IrPTe in No. 61 (at 600 K) was studied in r²SCAN, where its wavenumber below which modes carry 50% of the heat in a polycrystal with 100 nm grains equals 87 cm^-1 and its wavenumber below which modes carry 90% of the heat in a polycrystal with 100 nm grains equals 136 cm^-1.

Within r²SCAN, CuPtTeO6 in No. 15 is found to have a Cu root mean square displacement (1D RMSD) at 298 K of 0.084 Å, a Pt root mean square displacement (1D RMSD) at 298 K of 0.059 Å, a Te root mean square displacement (1D RMSD) at 298 K of 0.060 Å and an O root mean square displacement (1D RMSD) at 298 K of 0.079 Å.

Electrons as charge carriers in Ta3O6N in No. 8 was studied in r2SCAN + SOC, where its thermopower at 900 K for a doping level of 1e+18 cm⁻³ equals -632 uV/K, its thermopower at 900 K for a doping level of 1e+19 cm⁻³ equals -433 uV/K, its thermopower at 900 K for a doping level of 1e+20 cm⁻³ equals -237 uV/K and its thermopower at 900 K for a doping level of 1e+21 cm⁻³ equals -61 uV/K.

Tl3PbBr5 in P212121 was studied in HSE, where its optical permittivity ε_opt equals 5.11, its index of refraction equals 2.26, its Δn equals 0.019, its below-bandgap Fresnel reflectance equals 0.149 and its optical polarizability equals 40.1 Å³ per formula unit.

Within HSE, mobile holes (h⁺) in ErAl3(BO3)4 in No. 155 (remark: The holes are so heavy that they may hop rather than move in bands, which the calculation assumes) is found to have a thermopower at 300 K for a doping level of 1e+18 cm⁻³ of 832 uV/K, a thermopower at 300 K for a doping level of 1e+19 cm⁻³ of 634 uV/K, a thermopower at 300 K for a doping level of 1e+20 cm⁻³ of 436 uV/K and a thermopower at 300 K for a doping level of 1e+21 cm⁻³ of 237 uV/K.

Within r2SCAN+rVV10, ordered Sr0.75Ca0.25S in No. 65 (at 300 K) is found to have a cubic force at classical thermal amplitudes (% of harmonic) of 17, a percentage contribution of four-phonon processes to the scattering of heat-carrying phonons of 7 and a wave-like tunneling share of κ_L in percent of 1.

Within r2SCAN + SOC, mobile holes (h⁺) in CaRh2Ge2 in No. 139 (remark: The undoped crystal's own electrons and holes change the coefficient by 10 μV/K or more up to 10²¹ per cm³ at 300 K, up to 10²¹ at 600 K and up to 10²¹ at 900 K, and the second set's often at heavier doping and lower temperature too. Those values hang on the overlap, and on giving electrons and holes the same relaxation time. HSE06 gives these bands no gap) is found to have a maximum PF/τ at 300 K of 0.0051 ×10¹⁰ W/(m K² s), a maximum PF/τ at 600 K of 0.017 ×10¹⁰ W/(m K² s) and a maximum PF/τ at 900 K of 0.085 ×10¹⁰ W/(m K² s).

Within r2SCAN and r2SCAN+rVV10, ordered Cd0.5Zn0.5Te0.5Se0.5 in No. 9 (remark: signs depend on the cell's orientation) is found to have a r23 (ionic) of -0.56 pm/V, a r13 (ionic) of 0.56 pm/V, a r42 (ionic) of -0.41 pm/V, a r51 (ionic) of 0.40 pm/V, a r11 (ionic) of -0.11 pm/V and a r31 (ionic) of 0.03 pm/V.

Within r²SCAN, K4BaSi3O9 in No. 40 is found to have a single-crystal elastic constant C44 of 29.9 GPa, a single-crystal elastic constant C55 of 30.4 GPa and a single-crystal elastic constant C66 of 39.3 GPa.

Within r²SCAN, CuMgAs2O7 in P21/c is found to have a phonon free energy at 50 K of 75 meV per atom, a phonon free energy at 100 K of 74 meV per atom, a phonon free energy at 200 K of 65 meV per atom, a phonon free energy at 298 K of 49 meV per atom, a phonon free energy at 600 K of -34 meV per atom and a phonon free energy at 1000 K of -199 meV per atom.

AgMnS2 in No. 12 was studied in r²SCAN (remark: has imaginary modes), where its phonon ω_min (imaginary modes negative) equals -22 cm^-1 and its highest phonon frequency ω_max equals 371 cm^-1.

Within r2SCAN+U, Fe2PdO5 in No. 15 is found to have a highest phonon frequency ω_max of 714 cm^-1, a highest LO phonon frequency at Γ of 713 cm^-1, a mean phonon frequency of 380 cm^-1, a T_D derived from the average phonon frequency of 728 K, a largest phonon band gap of 42 cm^-1 and a ZPE of 70.6 meV per atom.

Electrons as charge carriers in barite-type CsClO4 was studied in HSE06 + SOC, where its thermopower at 300 K for a doping level of 1e+18 cm⁻³ equals -410 uV/K, its thermopower at 300 K for a doping level of 1e+19 cm⁻³ equals -218 uV/K and its thermopower at 300 K for a doping level of 1e+20 cm⁻³ equals -71 uV/K.

CuMn2(PO4)2 in No. 2 was studied in r2SCAN+U and HSE06, where its low-frequency dielectric constant equals 7.1.

Holes in K2AgSb in Cmcm was studied in HSE06 + SOC, where its thermopower at 600 K for a doping level of 1e+18 cm⁻³ equals 756 uV/K, its thermopower at 600 K for a doping level of 1e+19 cm⁻³ equals 558 uV/K, its thermopower at 600 K for a doping level of 1e+20 cm⁻³ equals 363 uV/K and its thermopower at 600 K for a doping level of 1e+21 cm⁻³ equals 183 uV/K.

Within r²SCAN, K2PaF7 in No. 15 is found to have a low-frequency dielectric constant of 11.3.